DFT results

According to r2SCAN, the B_Si–Te_Si pair in Si-I (charge state +1) (remark: such values missed their lab check; one k-point can split like atoms by about 0.3 eV; the frozen core may make Si's shifts 10 to 20% too large) has an initial-state chemical shift of the Si 2p binding energy with respect to the defect-free host, averaged over 3 atoms located 5.1 Å from the center of the defect of 0.41 eV.